Calculated properties

In vacancy–H complex near the amorphous Al2O3/bixbyite In2O3(001) interface, 3.7 Å into the bixbyite In2O3 from interface 1 by TASK (remark: one site in one model; shallow levels aren't counted) -> q_stable (E_F = E_VBM of bixbyite In2O3) 2 e, ground-state defect charge q for ε_F at the conduction-band minimum of In2O3 (bixbyite) -2 e